Computed values

formula	case	method	Bader partial charge on the reacting W atom in the transition-state structure [e]	Bader partial charge on the reacting C atom in the transition-state structure [e]	Bader partial charge on the reacting H atom in the transition-state structure [e]
bare (110) face of tungsten	reaction aniline → C6H6N* + H* (by C-H scission), 1.13 nm² supercell	r²SCAN+rVV10	0.33	-0.46	-0.14